First-principles data

## Ti4O3N in Pm-3m
r2SCAN+DMFT at 600 K with no U on the anions, paramagnetic results
energy of the lowest-lying plasmon mode within DMFT (polarisation-averaged or polarised along the best-conducting direction): 3.89 eV

## TiNbO4 in No. 119, double counting: following, bands: r2scan, kelvin: 600, wavelength: 633
r2SCAN+DMFT at 600 K with no U on the anions, paramagnetic results
energy of the lowest-lying plasmon mode within DMFT (polarisation-averaged or polarised along the best-conducting direction): 1.90 eV

## LiTiO2 in Fd-3m
r2SCAN+DMFT at 600 K with no U on the anions, paramagnetic results
energy of the lowest-lying plasmon mode within DMFT (polarisation-averaged or polarised along the best-conducting direction): 1.89 eV

## Mg3AlHfTi3N8 in No. 166, double counting: following, bands: r2scan, kelvin: 600, wavelength: 5000
r2SCAN+DMFT at 600 K with no U on the anions, paramagnetic results
energy of the lowest-lying plasmon mode within DMFT (polarisation-averaged or polarised along the best-conducting direction): 1.18 eV

## Ni11GaGe6O24 in No. 164, double counting: following, bands: r2scan, kelvin: 600, wavelength: 5000
r2SCAN+DMFT at 600 K with no U on the anions, paramagnetic results
energy of the lowest-lying plasmon mode within DMFT (polarisation-averaged or polarised along the best-conducting direction): 1.08 eV

## Sc5Ti3N8 in R-3m
r2SCAN+DMFT at 600 K with no U on the anions, paramagnetic results
energy of the lowest-lying plasmon mode within DMFT (polarisation-averaged or polarised along the best-conducting direction): 1.84 eV

## MgMo2O4 in No. 227, double counting: following, bands: r2scan, kelvin: 600, wavelength: 633
r2SCAN+DMFT at 600 K with no U on the anions, paramagnetic results
remark: as a metal, which may be false
energy of the lowest-lying plasmon mode within DMFT (polarisation-averaged or polarised along the best-conducting direction): 2.09 eV

## Ba3LaTi4O12 in No. 229, double counting: following, bands: r2scan, kelvin: 600, wavelength: 5000
r2SCAN+DMFT at 600 K with no U on the anions, paramagnetic results
energy of the lowest-lying plasmon mode within DMFT (polarisation-averaged or polarised along the best-conducting direction): 1.01 eV